First-principles data

r2SCAN run on SrRuO3 (R-3c), dilute Pt solute (remark: it replaces Ru; with a chemical potential of -1.2 eV for the replaced atom) finished: solution enthalpy referenced to the pure solute element = 0.96 eV
r2SCAN run on IGZO (InGaZnO4) (P2/m, #10), Ga_Zn-H_i associate, alloy in an ordered configuration finished: complex binding energy for (Ga_Zn-H_i)^{2+} from Ga_Zn^{+} + H_i^{+} (> 0 is attractive) = -0.53 eV